DFT results

[HSE06 on r2SCAN+rVV10 geometries] free-standing (001) slab of monoclinic (P21/c) HfO₂ with 6 cation layers, 1 O adsorbed as peroxide per 26 Å² cell on each surface (remark: not checked against measurements; the k-mesh can miss a band edge): EA (bulk band edge, mean of both faces) = 3.00 eV
[DFT (r2SCAN)] gallium zinc oxide (amorphous, 1 Ga per 5 Zn), O atom (bonded to 4 Zn; 3.74 Å from the defect) at an O vacancy (charge +2; the missing O was bonded to 4 Zn; nearest metals Zn at 2.4 Å, Zn at 2.5 Å, Zn at 2.5 Å, Zn at 2.7 Å and Zn at 3.6 Å) (remark: not checked against measurements; a learned potential made the glass; without the cell's charged background, about 0.2 eV higher per unit of positive charge; with the core hole its sign may differ): initial-state chemical shift of the O 1s binding energy from its mean in the defect-free film = 0.60 eV, ΔE_B(O 1s, initial state) with respect to the same site in the defect-free cell = 0.44 eV
[rev-vdW-DF2] reaction Mo(PF3)6* → Mo(PF3)5* + PF3* on Si-terminated tetragonal MoSi2(112) precovered with 15.7 Si per nm², lateral cell area: 1.65 nm² (remark: the surface itself rearranges; the layer rearranges into a lower form than its reference; the search may have missed a lower arrangement of the layer; the layer is metastable): r(Mo···P) of the scissile bond in the transition structure = 3.40 angstrom, abs(ν_imag) at the TS, rigid slab = 49 cm^-1, net Bader charge of the adsorbate at the transition state = -0.34 e, zero-point energy contribution to the forward activation barrier = -0.05 eV
[RPBE//PBE0-D3(BJ)] the gas-phase reaction Rh(MeCp)(chd) → Rh(cyclo[CH2CHCHCHCHCH]) + cyclo[C(CH3)CHCH2CHCH], chd: 1,3-cyclohexadiene (remark: the same calculation in ωB97M-V missed its lab check on main-group barriers; the saddle lies below the separated products): enthalpy of activation at 298 K for a single step = 256.2 kJ mol⁻¹
[DFT (r2SCAN)] the Σ59 (553)[1-10] symmetric tilt grain boundary in fcc Al (remark: this method missed its lab check): specific grain boundary energy = 0.596 J m-2, V_xs/A = 0.36 angstrom
[DFT (r2SCAN)] amorphous In-Ga-Zn oxide (In:Ga:Zn = 3:1:2), O atom (bonded to 4 In; 3.50 Å from the defect) at an O vacancy (charge +2; the missing O was bonded to 3 In; nearest metals In at 2.1 Å, In at 2.2 Å, In at 2.6 Å, In at 2.7 Å and Zn at 3.6 Å) (remark: such values missed their lab check; a learned potential made the glass): electric quadrupole coupling constant C_Q of the O-17 nucleus = -2.50 MHz, asymmetry parameter η of the electric field gradient tensor = 0.62
[PBEsol on rescaled r2SCAN geometries] Cu in Fm-3m, free-standing 1.79 nm thick (100) film, 10 atomic layers, 300 K, current along [011] (remark: not checked against measurements): G_ball/W = 27.0 G₀/nm, area-normalized ballistic conductance = 1.18 ×10¹⁵ S/m², ratio of ballistic conductance per cross-sectional area to that of the bulk = 0.994, conductivity normalised by its bulk value at the same constant τ = 0.939
[r2SCAN+rVV10//rev-vdW-DF2] reaction Rh(CH₃C(O)CC(CH₃)O)* → Rh* + CH₃C(O)CC(CH₃)O* on Al/Rh-terminated RhAl(110) (remark: this method puts whole depositions too far uphill): reaction energy relative to isolated adsorbed species, without coadsorbate interactions = 0.07 eV
[rev-vdW-DF2//r2SCAN+rVV10] C2H4 adsorbed on Si0.5Ge0.5(100)-(2×1), with one H on each dimer atom, coverage 0.82 per nm², reacted: C2H5 (with H from the surface, on Si) (remark: not checked against measurements; one random arrangement of the alloy; other products may be lower): reactive adsorption energy relative to the gas-phase molecule (negative = exothermic) = -1.51 eV
[RPBE//rev-vdW-DF2] elementary step *CoO(Me-amd) → *Co(Me-amd) + *O over Co(0001), Me-amd: N,N'-dimethylacetamidinate: activation barrier relative to the adsorbed reactant = 1.20 eV
[r2SCAN+rVV10] otherwise bare In₀.₅Ga₀.₅P(110), reaction H* + H* → H2(g) (recombinative desorption) at two bonded surface atoms (Ga-H and P-H), lateral cell area of 1.36 nm² (remark: one random arrangement of the alloy): transition-state Bader charge of the reacting P atom = -0.73 e, transition-state Bader charge of the reacting Ga atom = 0.92 e
[rev-vdW-DF2 on r2SCAN+rVV10 geometries] Si₃₆N₂₂C₂₈H₅₄ model of a-SiCN:H at 39 at% H, reaction Si-H + HF → Si-F + H2 of one molecule with one Si-H bond, one site selected for low TS energy, d(Si–H) = 1.49 Å, attacked Si with 1 H, 2 N and 1 C neighbors, leaving H with 1 Si (remark: barely checked against measurements; the glass is a bond-switching model; other bonds change too; probably about 0.2 eV too low, to judge by coupled cluster on molecules; the highest of 2 saddles): relative TS energy ΔE_TS (w.r.t. the gas-phase reactant and guest-free glass) = 0.50 eV, activation barrier ΔE‡ referenced to the molecule's most stable precursor state at the bond = 0.87 eV
[LAK] ullmannite-type NiSbSe, r2SCAN-relaxed structure: ρ₀ × λ, isotropic constant electron mean free path = 23.7 ×10⁻¹⁶ Ω m²
[DFT (r2SCAN)] MnP-type NiSi with Cu substituted on Si sites at the (110) twin boundary, area per solute atom of 0.68 nm² (remark: not checked against measurements): solute binding energy at the most stable site relative to a substitutional site in bulk NiSi, negative if bound = -0.66 eV
[DFT (LDA)] polar orthorhombic (Pca21) ZrO2 with Nb on 12.5% of the cation sites and compensating vacancies on 3.12% of the cation sites, stress-free, one quasi-random Zr27Nb4O64 cell (remark: not checked against measurements): VRH bulk modulus = 203 GPa, Hill-averaged shear modulus = 101 GPa
[PBEsol on r2SCAN+rVV10 geometries] free-standing β-Ga₂O₃ (2̄01) slab (C2/m phase) with 6 cation layers, indices based on a 12.2 × 3.0 × 5.8 Å unit cell, 2×1 supercell, coverage of 2 HF per 45 Å² on each side (remark: not checked against measurements; sensitive to the arrangement of H): magnitude of the vacuum-level offset between the two faces = 0.00 eV
[r2SCAN-D4//ωB97X-D3(BJ)] the gas-phase reaction WCl5 + SiH3NHSiH3 → W(N(SiH3)2)Cl4 + HCl, second reactant: a molecular model of an imide bridge; surface modeled: silicon nitride (remark: not checked against measurements; strong spin-orbit coupling is left out): enthalpy change from reactants to products at 298 K = -8.1 kJ mol⁻¹
[HSE06 ΔSCF on r2SCAN geometries] amorphous InGaZnO4, Ga atom (with a share of the trapped electrons; neighbours O at 1.83, 1.89 and 1.91 Å; nearest metal In at 2.66 Å; 1.68 Å from the defect) at an O vacancy (charge 0; the missing O was bonded to 1 In, 1 Ga and 1 Zn; nearest metals In at 1.6 Å, Ga at 1.7 Å, Zn at 2.2 Å, Zn at 3.0 Å and Ga at 3.6 Å) (remark: not checked against measurements; a learned potential made the glass): ΔE_B(Ga 2p) with respect to the pristine-film Ga average = 0.05 eV
[DLPNO-CCSD(T)/CBS//B3LYP-D4 plus ωB97M-V/SMD solvation] Si–Si bond cleavage in the silicon cluster model SiH₂(SiH₃)-SiH₃ by HF with HCl in aqueous solution, direct reaction with 1 M pre-associated etchant without forming an adduct, 3 extra explicit solvent waters (remark: this method missed its lab check; a structure keeps a stray imaginary mode): complexation free energy at 25 °C (reactant complex minus separated reactants) = 33.4 kJ mol⁻¹
[PBEsol ΔSCF on r2SCAN+rVV10 geometries] (111) surface of iridium with 25% of its fcc hollows occupied by oxygen in a 2×2 superstructure, surface O atom (bonded to Ir, and to C of the adsorbate; 0.7 Å above the adsorbate-free surface's top heavy atom) beside reacted Mo(CO)6 (split into C5MoO5 (on Ir and O) and CO (on Ir)), 0.98 nm⁻² coverage (remark: its lab check passed, but had no case like this; other products may be lower): O 1s core-level binding energy relative to E_F (calibrated against one experimental peak) = 530.95 eV
[harmonic transition-state theory on RPBE//rev-vdW-DF2] the reaction CH4* → CH3* + H* on Al/Sc-terminated Al3Sc(111): log10 of the forward rate coefficient in s⁻¹ at 200 °C = -3.0, log10 of the forward rate coefficient in s⁻¹ at 300 °C = -0.5, log10 of the forward rate coefficient in s⁻¹ at 400 °C = 1.3, log10 of the backward rate constant in site⁻¹ s⁻¹ at 300 °C and unit coverages = 3.6, log10 of the fraction of gas-phase collisions with the surface that lead to reaction at 300 °C = -14.7
[transition-state theory on r2SCAN+rVV10] W (110), bare, H2O adsorbed on a full inhibitor layer of aniline (bound by aniline → C6H6N* + ½ H2; 2.0 per nm²), 10 Pa gas pressure, 1.48 nm² cell (remark: this method missed its lab check on layers' densities and losses; includes a rearrangement of the surface): log₁₀ of the equilibrium fractional surface coverage of the undissociated molecule at 250 °C, reactions excluded = -4.4
[rev-vdW-DF2] reaction Ru(CH2CHCHCH)(PhEt)* → Ru(PhEt)* + CH2CHCHCH* on Ru(10-15), PhEt: ethylbenzene: r(Ru···C) of the scissile bond in the transition structure = 2.49 angstrom, abs(ν_imag) at the TS, rigid slab = 235 cm^-1, net Bader charge of the adsorbate at the transition state = -0.74 e, zero-point energy contribution to the forward activation barrier = -0.04 eV
[transition-state theory with Eckart tunneling on ωB97M-V//ωB97X-D3(BJ)] the gas-phase protolysis SiF4 + CH3OH → SiF3OCH3 + HF (remark: this method missed its lab check on rates): log10 of the reaction efficiency k/k_coll at 100 °C in the high-pressure limit = -14.9, log10 of the reaction efficiency k/k_coll at 200 °C in the high-pressure limit = -12.7, log10 of the reaction efficiency k/k_coll at 300 °C in the high-pressure limit = -11.3, log10 of the reaction efficiency k/k_coll at 400 °C in the high-pressure limit = -10.2
[PBE0-D3(BJ)//ωB97X-D3(BJ)] W⁻ formation from gaseous W(NH₂) by electron attachment with loss of neutral NH₂ (remark: not checked against measurements; a ground state's spin is unsure): thermochemical onset at 0 K = 2.70 eV
[ωB97M-V//ωB97X-D3(BJ)] the gas-phase dissociative electron attachment e⁻ + InCl2(NHtBu) → InCl2 + NHtBu⁻ (remark: not checked against measurements): thermochemical onset at 0 K = 2.02 eV
[LAK + Boltzmann transport with a constant mean free path] Lu-Ni-Ga compound Lu₆Ni₂Ga in Immm, structure optimized with r2SCAN, axes chosen so that c > b > a (remark: the same calculation in r2SCAN missed its lab check; a component's sign depends on the scattering that is assumed): ordinary Hall coefficient for B ∥ a and ω_cτ ≪ 1 at 295 K (R_H < 0 for electrons) = -4.65 ×10⁻¹⁰ m³/C, weak-field ordinary Hall coefficient at 295 K with the magnetic field along the b axis = 16.2 ×10⁻¹⁰ m³/C, ordinary weak-field Hall coefficient at 295 K with the field along the c axis (negative for electron-like carriers) = -0.553 ×10⁻¹⁰ m³/C, direction-averaged ordinary low-field Hall coefficient R_H at 295 K (negative for electrons) = 3.66 ×10⁻¹⁰ m³/C
[BEEF-vdW on rescaled rev-vdW-DF2 geometries] single Sn-for-Si substitution 4.4 Å under the mixed Co–Si termination of CoSi(100) (remark: the same calculation in rev-vdW-DF2 missed its lab check on pure metals; the clean slab may be magnetic): E_f(Sn_Si) with μ_Sn from solid α-Sn and μ_Si from solid Si = 2.55 eV
[r2SCAN+rVV10] Pca2₁ HfO₂ with 6.25% Ce on the cation sites, Hf₃₀Ce₂O₆₄ SQS (one configuration), (001) film strained biaxially by -1%, collective polarization reversal, o-t-o path: average displacement of the anions with respect to the cations = 0.571 angstrom, anion effective charge Z_eff averaged over its displacement = -1.98 e
[rev-vdW-DF2//r2SCAN+rVV10] otherwise clean Si₀.₇₅Ge₀.₂₅(001)-(2×1) strained to the Si lattice constant (−1.0%), reaction H* + H* → H2(g) (recombinative desorption) at the two atoms of one dimer (Si-H and Ge-H), lateral cell area of 2.36 nm² (remark: r2SCAN+rVV10 missed its lab check on barriers; a higher saddle may lie on the way; one random arrangement of the alloy; other bonds change too; the surface rearranged as it relaxed): barrier height = 1.80 eV, reverse activation energy from the adsorbed products = 0.61 eV
[RPBE//rev-vdW-DF2] reaction Rh(CH2CHCH2)3(g) + 9/2 N2H4(g) → Rh(s) + 6 HCN(g) + 15/2 H2(g) + 3/2 N2(g) + 3 CH4(g) (remark: this method missed its lab check, putting depositions too far uphill): ΔE_elec of reaction = 1.06 eV, Gibbs reaction energy at 200 °C, all gases at 1 bar each = -9.47 eV, Gibbs reaction energy at 300 °C, all gases at 1 bar each = -11.19 eV, Gibbs reaction energy at 400 °C, all gases at 1 bar each = -12.93 eV
[CCSD(T)//ωB97X-D3(BJ)] gaseous Ti(OMe), name: methoxotitanium (remark: not checked against measurements): VDE of the anion = 0.94 eV